With r²SCAN, we obtain for a neutral Zn-on-Cd antisite (site 2 of 3) in orthorhombic Cd<sub>3</sub>Zn<sub>5</sub>Se<sub>8</sub> (space group Pmm2) (32-atom cell, chemical potentials of the pure elements) an energy of formation of -0.2 eV.

With MS-B86bl, we obtain for a neutral Ta-on-W antisite (site 2 of 2) in trigonal Ti<sub>2</sub>TaW<sub>2</sub>N<sub>5</sub> (space group P3m1) (40-atom cell, chemical potentials of the pure elements) (remark: doubtful: it includes the strain energy of another functional's geometry) an energy of formation of -2.3 eV.

Calculations on a neutral Ti-on-Sb antisite in hexagonal Ti<sub>4</sub>SiC<sub>2</sub>Sb (space group P-6m2) (32-atom cell, chemical potentials of the pure elements) with r²SCAN yield an energy of formation of 0.2 eV.

With PBEsol, we obtain for a neutral Rh vacancy defect (site 1 of 3) in tetragonal Rh<sub>5</sub>Pt<sub>2</sub> (space group I4/mmm) (rhodium-rich, 35 atoms/cell) an energy of formation of 2.2 eV.

Calculations on a neutral Pd vacancy defect in tetragonal PdAu<sub>6</sub> (space group P4/mmm) (gold-rich, 28 atoms/cell) with PBEsol yield an energy of formation of 1.3 eV.

With PBEsol, we obtain for a neutral Ge vacancy defect (site 5 of 5) in trigonal Sn<sub>4</sub>Ge<sub>5</sub>Si<sub>7</sub> (space group P3m1) (48-atom cell, chemical potentials of the pure elements) (remark: doubtful: it includes the strain energy of another functional's geometry) an energy of formation of 0.3 eV.

Calculations on a neutral Ni interstitial in tetragonal BaNbNiAs<sub>2</sub> (space group I-4m2) (25-atom cell, chemical potentials of the pure elements) with PBEsol yield an energy of formation of -0.3 eV.

Calculations on a neutral Y vacancy defect (site 1 of 2) in tetragonal Y<sub>3</sub>Pd<sub>12</sub>In (space group P4/mmm) (32-atom cell, chemical potentials of the pure elements) with PBEsol yield an energy of formation of 5.5 eV.